When a neutral Mg-on-Sn antisite in Mg3Zn2Sn (space group P4/mmm) (54-atom cell) is calculated with DFT-PBEsol, the electronic density of states near the Fermi level (within about 0.4 eV) is 0.364 states/eV per atom.

When the neutral Vac_Li defect in high-pressure Ama2 lithium tetrahydroborate (48-atom host supercell) is calculated with TASK (remark: doubtful), the net spin magnetization integrated over the cell is 0.998 μ_B.

When the (11-20) facet of CdBiSb (space group P3m1) (film thickness 10.6 Å) is calculated with DFT-PBEsol, the surface energy is 0.44 J/m^2.

When the neutral W_Mo defect in ordered W0.5Mo0.5Si0.5Ge1.5 (space group Amm2) (36-atom host supercell) is calculated with r2SCAN+SOC, the electronic density of states near the Fermi level (within about 0.4 eV) is 0.182 states/eV per atom.

We ran PET-MAD-S 1.6 (machine-learned potential) on Y3AuAl3Ge2 (space group P-62m) and found that its lowest zone-center optical phonon frequency (negative if imaginary) is 73.97 cm⁻¹.

We ran r2SCAN+rVV10 on Ti2ZrMoSe8 (space group C2/m) and found that its magnetic moment is 0.17 μB per atom.

When a sheet of CuC4N2H4Cl2 is calculated with DFT (r2SCAN), the cell parameter a is 3.761 Å, the lattice parameter b is 6.773 Å and the thickness between the outermost atoms is 4.020 Å.

We ran vdW-DF-C09 on the (001) facet of ZnVO3 (space group P-1) (film thickness 5.0 Å) and found that its magnetic moment is 0.20 μB per atom.